Q: What does DFT (r2SCAN) give for rhombohedral Ce2Be17 in R-3m?
A: The shear modulus G is 116 GPa and the Young modulus is 256 GPa.

Q: What does DFT (r2SCAN) give for monoclinic In4Nb7Mo5O24 in Pm?
A: The shear modulus G is 38 GPa and the Young modulus is 99 GPa.

Task: estimate the DFT (r2SCAN) result for triclinic Ra2Hf6N9 in P-1.
Answer: shear modulus G 61 GPa and Young modulus 159 GPa

Task: estimate the DFT (r2SCAN) result for orthorhombic Ba2Sc2O5 in Ima2.
Answer: shear modulus G 51 GPa and Young modulus 131 GPa